Relaxed structures from a DFT study of atomic I adsorbed on Si-terminated C54-TiSi2(111) precovered with 15.4 F per nm²

They can include metastable forms and reference structures, such as a clean host or a free molecule. Learned potentials proposed many of the starting structures, and made any amorphous part.

A slab (F21ISi48Ti24), relaxed in rev-vdW-DF2 with the first 30 atoms held:
94
Lattice="11.8869 0 0 -3.2621 11.4608 0 0 0 22.5" pbc="T T F"
Si 0.07 2.651 6
Si 6.014 2.651 6
Si 2.945 6.471 6
Si 8.889 6.471 6
Si -0.123 10.292 6
Si 5.82 10.292 6
Si 3.042 1.896 6.934
Si 8.986 1.896 6.934
Si -0.026 5.716 6.934
Si 5.917 5.716 6.934
Si 2.849 9.536 6.934
Si 8.792 9.536 6.934
Ti 5.072 0.384 7.256
Ti 11.016 0.384 7.256
Ti 2.004 4.204 7.256
Ti 7.947 4.204 7.256
Ti -1.065 8.024 7.256
Ti 4.879 8.024 7.256
Ti -0.968 3.448 8.19
Ti 4.975 3.448 8.19
Ti 1.907 7.269 8.19
Ti 7.85 7.269 8.19
Ti -1.162 11.089 8.19
Ti 4.782 11.089 8.19
Si 1.062 1.936 8.512
Si 7.005 1.936 8.512
Si 3.937 5.757 8.512
Si 9.88 5.757 8.512
Si 0.868 9.577 8.512
Si 6.812 9.577 8.512
Si 3.977 1.17 9.402
Si 9.943 1.233 9.384
Si 0.885 5.044 9.397
Si 6.889 5.037 9.415
Si 3.842 8.822 9.418
Si -2.195 8.854 9.402
Si 2.82 3.507 9.614
Si 8.838 3.484 9.637
Si -0.233 7.34 9.669
Si 5.812 7.265 9.72
Si 2.68 11.109 9.665
Si 8.6 11.138 9.65
Si 0.047 2.701 10.728
Si 6.054 2.667 10.717
Si 2.96 6.527 10.676
Si 8.851 6.491 10.715
Si -0.133 10.315 10.711
Si 5.872 10.323 10.746
Ti 4.845 4.908 10.914
Ti 1.988 1.123 10.985
Ti 7.965 1.107 10.957
Ti -1.049 4.954 11.018
Ti 1.83 8.788 10.962
Ti 7.764 8.747 11.073
Si 3.9 2.637 11.653
Si 3.734 10.338 11.793
Si 9.844 2.67 11.94
Ti 1.927 4.198 11.934
Ti 7.861 4.192 11.885
Si 0.927 6.546 11.886
Si -2.157 10.387 11.902
Ti 4.915 0.318 11.98
Ti 10.929 0.382 11.974
Ti -1.168 7.98 12.044
Ti 4.806 7.994 11.959
Si 6.752 6.385 12.118
F 7.694 8.774 13.204
Si 7.376 1.553 13.349
Si 4.715 5.479 13.314
F 1.526 5.784 13.339
F 10.543 1.997 13.374
Si 1.435 9.061 13.438
F -1.782 9.698 13.406
Si 1.883 1.567 13.532
F -0.959 4.902 13.501
Si 9.326 5.362 13.638
F 1.5 3.228 13.749
F 7.242 3.198 13.734
F 3.935 6.958 13.652
F 9.714 7.016 13.652
F 0.946 10.656 13.719
F 5.777 1.211 13.765
F 5.463 8.948 13.882
F 7.3 10.94 13.857
F 0.108 8.257 14.039
F 3.224 1.572 14.435
F 0.824 0.916 14.554
Si 6.857 9.497 14.588
F 8.114 1.025 14.662
F 2.455 8.906 14.662
F 9.031 5.132 15.191
F 7.741 8.535 15.496
I 5.098 4.798 15.625
F 6.112 10.252 15.784

A slab (F21ISi48Ti24), relaxed in rev-vdW-DF2 with the first 30 atoms held:
94
Lattice="11.8869 0 0 -3.2621 11.4608 0 0 0 22.5" pbc="T T F"
Si 0.07 2.651 6
Si 6.014 2.651 6
Si 2.945 6.471 6
Si 8.889 6.471 6
Si -0.123 10.292 6
Si 5.82 10.292 6
Si 3.042 1.896 6.934
Si 8.986 1.896 6.934
Si -0.026 5.716 6.934
Si 5.917 5.716 6.934
Si 2.849 9.536 6.934
Si 8.792 9.536 6.934
Ti 5.072 0.384 7.256
Ti 11.016 0.384 7.256
Ti 2.004 4.204 7.256
Ti 7.947 4.204 7.256
Ti -1.065 8.024 7.256
Ti 4.879 8.024 7.256
Ti -0.968 3.448 8.19
Ti 4.975 3.448 8.19
Ti 1.907 7.269 8.19
Ti 7.85 7.269 8.19
Ti -1.162 11.089 8.19
Ti 4.782 11.089 8.19
Si 1.062 1.936 8.512
Si 7.005 1.936 8.512
Si 3.937 5.757 8.512
Si 9.88 5.757 8.512
Si 0.868 9.577 8.512
Si 6.812 9.577 8.512
Si 3.993 1.175 9.408
Si 9.987 1.213 9.445
Si 0.888 5.024 9.425
Si 6.897 5.032 9.402
Si -2.164 8.826 9.422
Si 3.838 8.833 9.422
Si 2.822 3.499 9.628
Si 8.642 11.077 9.643
Si 8.865 3.451 9.696
Si -0.192 7.309 9.702
Si 5.782 7.266 9.702
Si 2.708 11.101 9.68
Si -0.041 2.662 10.744
Si 6.052 2.689 10.684
Si 2.902 6.493 10.728
Si 8.827 6.483 10.671
Si -0.131 10.344 10.706
Si 5.796 10.294 10.729
Ti 4.889 4.963 10.942
Ti 7.966 1.129 11.019
Ti 1.998 1.155 10.957
Ti 1.822 8.813 10.968
Ti -1.049 4.98 11.086
Ti 7.745 8.748 11.053
Si 3.932 2.728 11.683
Ti 10.954 0.348 11.883
Ti 4.932 0.386 11.93
Ti 7.822 4.215 11.885
Si -2.188 10.37 11.855
Si 3.715 10.355 11.887
Ti 1.835 4.126 11.969
Si 6.769 6.435 12.028
Ti -1.256 8.011 11.965
Ti 4.739 7.972 11.968
Si 0.951 6.625 12.08
Si 9.853 2.612 12.25
F 7.616 8.921 13.219
Si 7.269 1.629 13.384
F -1.039 5.135 13.379
Si 4.346 5.332 13.417
Si 1.192 9.255 13.383
F 2.162 1.162 13.551
F 0.842 3.211 13.608
Si 9.224 5.508 13.616
F 3.832 6.957 13.605
F 9.584 7.177 13.581
F 5.621 1.433 13.718
Si 0.548 1.528 13.663
F 7.225 3.289 13.73
F 1.109 6.507 13.719
F 0.899 10.896 13.676
F 2.849 4.647 13.826
F -0.367 8.792 13.832
F 6.951 11.06 13.825
F 9.965 2.776 13.91
F 5.407 8.827 13.905
Si 6.713 9.601 14.587
F 7.861 1.045 14.741
F 2.043 8.935 14.695
F 0.266 1.314 15.219
F 9.052 5.325 15.189
F 7.805 8.91 15.517
I 5.489 5.18 15.6
F 5.832 10.228 15.765

A slab (F21Si48Ti24), relaxed in rev-vdW-DF2 with the first 30 atoms held:
93
Lattice="11.8869 0 0 -3.2621 11.4608 0 0 0 22.5" pbc="T T F"
Si 0.07 2.651 6
Si 6.014 2.651 6
Si 2.945 6.471 6
Si 8.889 6.471 6
Si -0.123 10.292 6
Si 5.82 10.292 6
Si 3.042 1.896 6.934
Si 8.986 1.896 6.934
Si -0.026 5.716 6.934
Si 5.917 5.716 6.934
Si 2.849 9.536 6.934
Si 8.792 9.536 6.934
Ti 5.072 0.384 7.256
Ti 11.016 0.384 7.256
Ti 2.004 4.204 7.256
Ti 7.947 4.204 7.256
Ti -1.065 8.024 7.256
Ti 4.879 8.024 7.256
Ti -0.968 3.448 8.19
Ti 4.975 3.448 8.19
Ti 1.907 7.269 8.19
Ti 7.85 7.269 8.19
Ti -1.162 11.089 8.19
Ti 4.782 11.089 8.19
Si 1.062 1.936 8.512
Si 7.005 1.936 8.512
Si 3.937 5.757 8.512
Si 9.88 5.757 8.512
Si 0.868 9.577 8.512
Si 6.812 9.577 8.512
Si 3.972 1.161 9.401
Si 9.944 1.231 9.388
Si 0.884 5.046 9.394
Si 6.904 5.025 9.421
Si 3.839 8.821 9.414
Si -2.193 8.853 9.403
Si 2.813 3.492 9.61
Si 8.845 3.475 9.633
Si 8.602 11.136 9.649
Si -0.234 7.335 9.67
Si 5.807 7.256 9.722
Si 2.682 11.109 9.67
Si 0.037 2.698 10.72
Si 6.043 2.661 10.715
Si 2.957 6.514 10.679
Si 8.842 6.486 10.713
Si -0.135 10.31 10.709
Si 5.865 10.324 10.739
Ti 4.859 4.905 10.88
Ti 1.987 1.122 10.981
Ti 7.963 1.114 10.971
Ti -1.046 4.958 11.018
Ti 1.833 8.788 10.97
Ti 7.761 8.745 11.071
Si 3.891 2.651 11.669
Si 3.726 10.338 11.801
Ti 1.918 4.197 11.932
Ti 7.852 4.186 11.873
Si 0.931 6.552 11.893
Si -2.159 10.386 11.9
Ti 4.904 0.317 11.982
Ti 10.93 0.388 11.967
Si 9.84 2.68 11.955
Ti -1.177 7.975 12.044
Ti 4.787 7.958 11.969
Si 6.755 6.395 12.148
F 7.683 8.782 13.194
F 1.536 5.788 13.338
Si 7.341 1.607 13.359
F 10.56 1.998 13.373
Si 4.912 5.587 13.411
Si 1.417 9.067 13.443
F -1.795 9.699 13.405
Si 1.886 1.573 13.531
F -0.956 4.903 13.474
Si 9.322 5.343 13.632
F 9.699 7.001 13.647
F 1.477 3.229 13.741
F 7.114 3.244 13.731
F 3.97 7.015 13.705
F 0.907 10.657 13.712
F 5.767 1.18 13.779
F 7.331 10.955 13.848
F 5.454 9.021 13.864
F 0.088 8.25 14.029
F 3.235 1.61 14.423
F 0.849 0.911 14.566
Si 6.853 9.525 14.582
F 8.12 1.123 14.664
F 2.419 8.928 14.681
F 9.045 5.106 15.186
F 7.711 8.537 15.487
F 6.131 10.302 15.776
